Crystal & Symmetry & Method & Volume per atom [Å^3/atom] \\
\hline
TaGaO2 & R-3m & DFT (PBEsol) & 12.8 \\